Calculated properties

Crystal; Symmetry; Theory; Result
Ba₂BiMg₄Sn₃; P4̄m2; r²SCAN; "modulus of elasticity in shear 24.0 GPa; Young's modulus 59.9 GPa; ν 0.25; ρ_calc 5.19 g/cm3; B 40.0 GPa; universal anisotropy index A^U 0.08"
Pd2ZrGa; Pmmn; r²SCAN; "real relative permittivity (n² − k²) at 633 nm 5.5; ε″(633 nm) 24"
BaAu2As2; C2/m; r²SCAN; "electric field gradient Vzz at Ba -2.22 ×10²¹ V/m²; Ba-site field-gradient asymmetry parameter 0.60; size of the Ba NMR quadrupolar coupling CQ 12.7 MHz; highest NQR transition frequency for Ba 6.71 MHz"
Ba3SrY8Cu4O20; Pm; r2SCAN+U; "O 2p electron count per atom (filled states) 5.1; centroid of the occupied O 2p PDOS (E_VBM = 0) -2.06 eV"
Cl₁₄HfNa; P1; r2SCAN+rVV10; "hole eff. mass (6° from c) 11 m0; hole mass 13° off [11̄0] 21 m0; hole mass 24° off [110] 35 m0"
CNbTa; Pnma; r²SCAN; "minimum tantalum–carbon bond distance d_min 2.17 Å; minimum niobium–carbon bond distance d_min 2.18 Å"
C₇H₇ClCuNO; P2₁/c; r2SCAN+rVV10; V/N 10.3 Å3/atom
Pd6Cu3Ag2; R-3m; r²SCAN; "volume-normalized absorption cross section of a small nanosphere in water (400–700 nm) 20 μm²/μm³; volume-normalized absorption cross section of a small nanosphere in water (700–1350 nm) 4.5 μm²/μm³"
La3Rh4Sn2; C2/m; r²SCAN; "mean Bader basin volume V_Bader of La 22.3 Å^3; mean Bader basin volume V_Bader of Rh 22.8 Å^3; mean Bader basin volume V_Bader of Sn 23.6 Å^3"
CdI₆Rb₂Sr; R3̄; r2SCAN+rVV10; "mean Bader basin volume V_Bader of Rb 32.4 Å^3; mean Bader basin volume V_Bader of Sr 20.3 Å^3; mean Bader basin volume V_Bader of Cd 18.5 Å^3; mean Bader basin volume V_Bader of I 55.6 Å^3"
BS₃Se₄Y₈; R3̄m; r²SCAN; "real relative permittivity (n² − k²) at 633 nm -2.4; ε″(633 nm) 6.0"
IrZnGa2; Cmcm; r²SCAN; "mean Bader basin volume V_Bader of Ir 20.2 Å^3; mean Bader basin volume V_Bader of Zn 12.6 Å^3; mean Bader basin volume V_Bader of Ga 13.8 Å^3"
YPdAl3; Pnma; r²SCAN; "volume-normalized absorption cross section of a small nanosphere in water (400–700 nm) 15 μm²/μm³; volume-normalized absorption cross section of a small nanosphere in water (700–1350 nm) 6.2 μm²/μm³"
C₇H₁₀BrNO₄S; P1̄; r2SCAN+rVV10; theoretical band gap 4.17 eV
CuNiPd₄; P4/mmm; r²SCAN; "imaginary part of the interband dielectric function at 0.5 eV 92; imaginary part of the interband dielectric function at 0.75 eV 63; imaginary part of the interband dielectric function at 1 eV 41; imaginary part of the interband dielectric function at 1.25 eV 30; imaginary part of the interband dielectric function at 1.5 eV 25; imaginary part of the interband dielectric function at 2 eV 17"
ferroelectric H₂O₄PRb; Fdd2; r²SCAN; valence-band separation Ev1 − Ev2 0.00 eV